DD-RSH-CAM gives F_O in double perovskite UMgBa2O6 (1 in 18) a calculated E_gap (HOMO-LUMO) of 4.089 eV, a total spin moment m_s of the cell of 1 μ_B and a max. atomic spin moment m_s of 1.107 μ_B. HSE gives trigonal ordered Sn0.0625Ge0.75Si0.1875 (P3m1, No. 156) a calculated E_gap (HOMO-LUMO) of 0.124 eV. HSE06+D3(BJ) predicts that Hf_Sb in tetradymite-type Sb2SeTe2 (R-3m, No. 166) (1 in 14) has a calculated E_gap (HOMO-LUMO) of 0.000 eV. HSE gives Sb_Bi in tetragonal BiIn4Te2 (I41/amd, No. 141) (1 in 4) a calculated E_gap (HOMO-LUMO) of 0.000 eV. HSE predicts that trigonal RhRb2F6 (P-3m1, No. 164) has a calculated E_gap (HOMO-LUMO) of 2.260 eV and a max. atomic spin moment m_s of 0.693 μ_B. HSE predicts that Pb_In in tetragonal InRu2Ta (P4/mmm, No. 123) (1 in 8) has a calculated E_gap (HOMO-LUMO) of 0.000 eV. HSE predicts that a neutral Zn interstitial in Cd4Zn3S4Se3 (R3m) (42-atom cell) has a calculated E_gap (HOMO-LUMO) of 0.828 eV. GFN1-xTB (tight binding) predicts that Cu_Ti in spinel TiS2 (25% Cu) (remark: doubtful) has a calculated E_gap (HOMO-LUMO) of 0.000 eV. r²SCAN gives neutral As_i in rhombohedral Ga5In2PAs6 (R3m, No. 160) (42-atom cell) a calculated E_gap (HOMO-LUMO) of 0.000 eV. GGA-PBEsol gives Te substituting for P (9-fold site) in TiIrP (P31m) (1 in 9) a calculated E_gap (HOMO-LUMO) of 0.000 eV. r²SCAN+D3(BJ) gives Bi substituting for Te (next to 1 Cd and 3 Hg) in Cd3HgS2Te2 (R3m) (1 in 8) (remark: doubtful: the moment doesn't fit the electron count, so bands are partly filled on this k-mesh) a calculated E_gap (HOMO-LUMO) of 0.000 eV. r²SCAN+rVV10 gives a neutral Mo-on-Se antisite (site 3 of 7) in WMo3SSe7 (P3m1) (36-atom cell) a calculated E_gap (HOMO-LUMO) of 0.000 eV.